We ran MACE-MPA-0 (machine-learned potential) on cubic intermetallic Cu$_4$Cd$_3$SnBi$_4$ (space group P$\bar{4}$3m) and found that its isotropic aggregate V$_S$ is 1.268 km s⁻¹ and its Θ$_D$ (elastic) is 148.0 K. We ran SevenNet-l3i5 (machine-learned potential) on orthorhombic Na$_2$LiNb$_3$Rh$_3$In$_3$ (space group Imm2) (remark: doubtful: it relaxed to a cell whose proportions differ from the given one's by over 8%) and found that its isotropic aggregate V$_S$ is 1.813 km s⁻¹ and its Θ$_D$ (elastic) is 236.1 K. We ran PET-MAD-S 1.6 (machine-learned potential) on tetragonal ordered Sr$_2$PtCd$_3$Al$_{3.5}$Ga$_{0.5}$ (space group I$\bar{4}$2m) and found that its isotropic aggregate V$_S$ is 1.957 km s⁻¹ and its Θ$_D$ (elastic) is 230.1 K. We ran PET-OMAD-S (machine-learned potential) on orthorhombic intermetallic WPd$_2$Pt$_6$ (space group Immm) and found that its isotropic aggregate V$_S$ is 2.088 km s⁻¹ and its Θ$_D$ (elastic) is 284.1 K. When Zr2CoRh2Ni3 (space group F222) is calculated with PET-OMat-S (machine-learned potential), the isotropic aggregate V$_S$ is 3.017 km s⁻¹ and the Θ$_D$ (elastic) is 416.4 K. When monoclinic intermetallic Mn$_2$FeCo$_5$Ni$_{12}$ (space group Pm) is calculated with PET-OMat-S (machine-learned potential), the isotropic aggregate V$_S$ is 3.142 km s⁻¹ and the Θ$_D$ (elastic) is 468.2 K. When orthorhombic strontium gold phosphide (SrAuP) (space group Cmc2$_1$) is calculated with r²SCAN, the isotropic aggregate V$_S$ is 1.795 km s⁻¹ and the Θ$_D$ (elastic) is 203.8 K. When Be2ZnHgS4 (space group Pm) is calculated with PET-OMat-S (machine-learned potential), the isotropic aggregate V$_S$ is 2.835 km s⁻¹ and the Θ$_D$ (elastic) is 356.2 K.